CuPt-ordered Ga<sub>0.5</sub>Al<sub>0.5</sub>As, temperature: 300, carriers: electrons, doping: 19 by AMSET in r2SCAN with spin-orbit coupling => mobility of electrons at 300 K by AMSET 3002 cm²/(V s), Seebeck coefficient with 10¹⁹ electrons per cm³ at 300 K by AMSET -77 μV/K, peak power factor with electrons at 300 K by AMSET 10.7 μW/(cm K²)
Ag<sub>3</sub>PSe<sub>4</sub> in No. 31, temperature: 300, carriers: electrons, doping: 19 by AMSET in r2SCAN with spin-orbit coupling => mobility of electrons at 300 K by AMSET 211 cm²/(V s), Seebeck coefficient with 10¹⁹ electrons per cm³ at 300 K by AMSET -122 μV/K, peak power factor with electrons at 300 K by AMSET 7.1 μW/(cm K²)
Ba<sub>3</sub>CoC<sub>3</sub>N<sub>3</sub> in No. 176, temperature: 300, carriers: electrons, doping: 19 by AMSET in r2SCAN with spin-orbit coupling => mobility of electrons at 300 K by AMSET 12 cm²/(V s), Seebeck coefficient with 10¹⁹ electrons per cm³ at 300 K by AMSET -279 μV/K, peak power factor with electrons at 300 K by AMSET 5.9 μW/(cm K²)
ZrSr<sub>16</sub>Ge<sub>15</sub>O<sub>48</sub> in No. 225, temperature: 300, carriers: electrons, doping: 19 by AMSET in r2SCAN with spin-orbit coupling => mobility of electrons at 300 K by AMSET 269 cm²/(V s), Seebeck coefficient with 10¹⁹ electrons per cm³ at 300 K by AMSET -94 μV/K, peak power factor with electrons at 300 K by AMSET 3.4 μW/(cm K²)
Zn<sub>2</sub>CdSe<sub>3</sub> in No. 9, temperature: 300, carriers: electrons, doping: 19 by AMSET in r2SCAN with spin-orbit coupling => mobility of electrons at 300 K by AMSET 465 cm²/(V s), Seebeck coefficient with 10¹⁹ electrons per cm³ at 300 K by AMSET -86 μV/K, peak power factor with electrons at 300 K by AMSET 5.6 μW/(cm K²)
B8 MgTe, temperature: 300, carriers: electrons, doping: 19 by AMSET in r2SCAN with spin-orbit coupling => mobility of electrons at 300 K by AMSET 101 cm²/(V s), Seebeck coefficient with 10¹⁹ electrons per cm³ at 300 K by AMSET -197 μV/K, peak power factor with electrons at 300 K by AMSET 15.7 μW/(cm K²)
GaInZnO<sub>4</sub> in No. 12, temperature: 300, carriers: electrons, doping: 19 by AMSET in r2SCAN with spin-orbit coupling => mobility of electrons at 300 K by AMSET 272 cm²/(V s), Seebeck coefficient with 10¹⁹ electrons per cm³ at 300 K by AMSET -110 μV/K, peak power factor with electrons at 300 K by AMSET 3.5 μW/(cm K²); vs experiment: GaInZnO4 (amorphous): electron mobility 15 cm²/(V s) (Hall mobility, high-quality film, as deposited, 3-5e19 carriers per cm3)
Ga<sub>2</sub>GeO<sub>5</sub> in No. 63, temperature: 300, carriers: electrons, doping: 19 by AMSET in r2SCAN with spin-orbit coupling => mobility of electrons at 300 K by AMSET 139 cm²/(V s), Seebeck coefficient with 10¹⁹ electrons per cm³ at 300 K by AMSET -117 μV/K, peak power factor with electrons at 300 K by AMSET 2.9 μW/(cm K²)